First-principles data

aqueous cleavage of the In-O bond of In(OH)2(H2O)-OZn(OH)(H2O)2 (a cluster model of an oxide of In, Ga, Zn or Sn, such as IGZO or ITO) by acid hydrolysis with H3O⁺, hydrolytic pathway, 1 M etchant, 3 added explicit waters; ωB97M-V/SMD//B3LYP-D4 (remark: this method missed its lab check; the change with temperature is unreliable; the metal has fewer neighbors than in many solids, so may react far more easily than its film; the metal may hold too few waters; ωB97M-V's barriers on metals are below measured ones; forms with a further bridge, which can be much lower, were left out); Gibbs energy barrier at 80 °C (largest rise from the reactants or any minimum reached first): 50.1 kJ/mol; log10 of the Eyring rate per bond in s⁻¹ (80 °C, 1 mol/L of etchant): 5.5; Gibbs energy barrier at 160 °C (largest rise from the reactants or any minimum reached first): 52.3 kJ/mol; log10 of the Eyring rate per bond in s⁻¹ (160 °C, 1 mol/L of etchant): 6.7
oxidative attack of Cl2 on the Si–Si bond of Si(SiH3)F2–SiH3 (a cluster representing silicon) in water, 3 extra explicit H2O, [etchant] = 1 M, multistep oxidation pathway; ωB97M-V/SMD//B3LYP-D4 (remark: this method missed its lab check; the change with temperature is unreliable); Gibbs energy barrier at 80 °C (largest rise from the reactants or any minimum reached first): 76.9 kJ/mol; log10 of the Eyring rate per bond in s⁻¹ (80 °C, 1 mol/L of etchant): 1.5
hydrolytic cleavage of the Si–N bond of Si(OH)2-NH in the cyclic silicon nitride cluster Si(OH)2NH(SiH2NH)3 by aqueous acid (H3O⁺), 3 additional explicit H₂O, etchant at 1 mol L⁻¹, associative reaction path; ωB97M-V/SMD//B3LYP-D4 (remark: this method missed its lab check; the change with temperature is unreliable; ωB97M-V's Si-N barriers are far below those from measured etch rates); Gibbs energy barrier at 80 °C (largest rise from the reactants or any minimum reached first): 53.4 kJ/mol; log10 of the Eyring rate per bond in s⁻¹ (80 °C, 1 mol/L of etchant): 5.0; Gibbs energy barrier at 160 °C (largest rise from the reactants or any minimum reached first): 71.2 kJ/mol; log10 of the Eyring rate per bond in s⁻¹ (160 °C, 1 mol/L of etchant): 4.4
the aqueous cleavage of the Si-C bond of SiF3-CH3 (a cluster model of a low-k organosilicate) by HF with H3O⁺, 3 further explicit waters, etchant at 1 mol/L, its parts already together, associative path; ωB97M-V/SMD//B3LYP-D4 (remark: this method missed its lab check; the change with temperature is unreliable); Gibbs energy barrier at 80 °C (largest rise from the reactants or any minimum reached first): 161.6 kJ/mol; log10 of the Eyring rate per bond in s⁻¹ (80 °C, 1 mol/L of preassociated etchant): -11.0
the aqueous cleavage of the Hf-O bond of Hf(OH)3-OHf(OH)3 (a cluster model of HfO2) by H2O2 (keeping its O-O bond), 3 further explicit waters, etchant at 1 mol/L, a path on which the metal first binds the new group; ωB97M-V/SMD//B3LYP-D4 (remark: this method missed its lab check; the change with temperature is unreliable; the metal has fewer neighbors than in many solids, so may react far more easily than its film; the metal may hold too few waters; ωB97M-V's barriers on metals are below measured ones; forms with a further bridge, which can be much lower, were left out); Gibbs energy barrier at 80 °C (largest rise from the reactants or any minimum reached first): 55.7 kJ/mol; log10 of the Eyring rate per bond in s⁻¹ (80 °C, 1 mol/L of etchant): 4.6
rupture of the silicon–silicon bond in a SiH2(SiH3)-SiH3 cluster representing silicon by HF together with H3O⁺ in aqueous medium, 3 extra explicit H2O, [preassociated etchant] = 1 M, direct route, no adduct; ωB97M-V/SMD//B3LYP-D4 (remark: this method missed its lab check; the change with temperature is unreliable); Gibbs energy barrier at 80 °C (largest rise from the reactants or any minimum reached first): 146.9 kJ/mol; log10 of the Eyring rate per bond in s⁻¹ (80 °C, 1 mol/L of preassociated etchant): -8.9
Ge–H bond rupture by F⁻(aq) in the Ge model cluster GeH(GeH3)2–H, reactants plus 2 explicit H2O, etchant conc. 1 M, direct non-adduct route; ωB97M-V/SMD//B3LYP-D4 (remark: this method missed its lab check; the change with temperature is unreliable; ωB97M-V's barriers for Ge and SiGe are far above those from measured etch rates); Gibbs energy barrier at 80 °C (largest rise from the reactants or any minimum reached first): 174.3 kJ/mol; log10 of the Eyring rate per bond in s⁻¹ (80 °C, 1 mol/L of etchant): -12.9
Si–O bond cleavage in Si(OSiH3)(OH)2-OSiH3 (SiO2 cluster model) by HO2⁻ in aqueous solution with the anion's O–O bond left intact, 3 additional explicit H₂O, etchant at 1 mol L⁻¹, associative reaction path; ωB97M-V/SMD//B3LYP-D4 (remark: this method missed its lab check; the change with temperature is unreliable); Gibbs energy barrier at 80 °C (largest rise from the reactants or any minimum reached first): 67.2 kJ/mol; log10 of the Eyring rate per bond in s⁻¹ (80 °C, 1 mol/L of etchant): 2.9
the aqueous cleavage of the Hf-O bond of Hf(OH)3-OHf(OH)3 (a cluster model of HfO2) by OH⁻, 3 further explicit waters, etchant at 1 mol/L, hydrolysis; ωB97M-V/SMD//B3LYP-D4 (remark: this method missed its lab check; the change with temperature is unreliable; the metal has fewer neighbors than in many solids, so may react far more easily than its film; the metal may hold too few waters; ωB97M-V's barriers on metals are below measured ones; forms with a further bridge, which can be much lower, were left out); Gibbs energy barrier at 80 °C (largest rise from the reactants or any minimum reached first): 56.5 kJ/mol; log10 of the Eyring rate per bond in s⁻¹ (80 °C, 1 mol/L of etchant): 4.5
Hf–O bond cleavage in Hf(OH)3-OHf(OH)3 (HfO2 cluster model) by HO2⁻ in aqueous solution with the anion's O–O bond left intact, extra explicit waters: 3, etchant: 1 M, path: new group binds to the metal first; ωB97M-V/SMD//B3LYP-D4 (remark: this method missed its lab check; the change with temperature is unreliable; the metal has fewer neighbors than in many solids, so may react far more easily than its film; the metal may hold too few waters; ωB97M-V's barriers on metals are below measured ones; forms with a further bridge, which can be much lower, were left out); Gibbs energy barrier at 80 °C (largest rise from the reactants or any minimum reached first): 61.1 kJ/mol; log10 of the Eyring rate per bond in s⁻¹ (80 °C, 1 mol/L of etchant): 3.8
the aqueous cleavage of the Si-H bond of Si(GeH3)2(OH)-H (a cluster model of SiGe) by HF, 3 further explicit waters, etchant at 1 mol/L, associative path; ωB97M-V/SMD//B3LYP-D4 (remark: this method missed its lab check; the change with temperature is unreliable); Gibbs energy barrier at 80 °C (largest rise from the reactants or any minimum reached first): 79.4 kJ/mol; log10 of the Eyring rate per bond in s⁻¹ (80 °C, 1 mol/L of etchant): 1.1
aqueous cleavage of the Si-O bond of SiH-O at a corner of the cage Si4O6, whose other corners bear H (a cluster model of hydrogen silsesquioxane) by H3PO4, 3 additional explicit H₂O, etchant at 1 mol L⁻¹, associative reaction path; ωB97M-V/SMD//B3LYP-D4 (remark: this method missed its lab check; the change with temperature is unreliable); Gibbs energy barrier at 80 °C (largest rise from the reactants or any minimum reached first): 56.0 kJ/mol; log10 of the Eyring rate per bond in s⁻¹ (80 °C, 1 mol/L of etchant): 4.6; Gibbs energy barrier at 160 °C (largest rise from the reactants or any minimum reached first): 72.8 kJ/mol; log10 of the Eyring rate per bond in s⁻¹ (160 °C, 1 mol/L of etchant): 4.2
the aqueous cleavage of the Si-C bond of Si(OH)3-CH2CH2SiH3 (a cluster model of SiC or SiCO) by OH⁻, 3 further explicit waters, etchant at 1 mol/L, associative path; ωB97M-V/SMD//B3LYP-D4 (remark: this method missed its lab check; the change with temperature is unreliable); Gibbs energy barrier at 80 °C (largest rise from the reactants or any minimum reached first): 146.1 kJ/mol; log10 of the Eyring rate per bond in s⁻¹ (80 °C, 1 mol/L of etchant): -8.7
Si(SiH3)(OH)2-H + CH3COOOH reaction (Si-H oxidation in water, cluster model of Si), 3 extra explicit H2O, [etchant] = 1 M, multistep oxidation pathway; ωB97M-V/SMD//B3LYP-D4 (remark: this method missed its lab check; the change with temperature is unreliable); Gibbs energy barrier at 80 °C (largest rise from the reactants or any minimum reached first): 114.1 kJ/mol; log10 of the Eyring rate per bond in s⁻¹ (80 °C, 1 mol/L of etchant): -4.0
cleavage of the Si–O bond by aqueous HF2⁻ in the Si(OH)3-OSi(OH)3 cluster model of SiO2, no further explicit waters, etchant at 1 mol/L, associative path; ωB97M-V/SMD//B3LYP-D4 (remark: this method missed its lab check; the change with temperature is unreliable; with so few waters the separated reactants lie too high, so the etchant seems too reactive); Gibbs energy barrier at 80 °C (largest rise from the reactants or any minimum reached first): 44.2 kJ/mol; log10 of the Eyring rate per bond in s⁻¹ (80 °C, 1 mol/L of etchant): 6.3
breaking of the silicon–silicon bond in SiH2(OH)-Si(SiH3)2GeH3 (a molecular model of SiGe) by the OH⁻ ion in water, 3 additional explicit H₂O, etchant at 1 mol L⁻¹, associative reaction path; ωB97M-V/SMD//B3LYP-D4 (remark: this method missed its lab check; the change with temperature is unreliable); Gibbs energy barrier at 80 °C (largest rise from the reactants or any minimum reached first): 56.9 kJ/mol; log10 of the Eyring rate per bond in s⁻¹ (80 °C, 1 mol/L of etchant): 4.4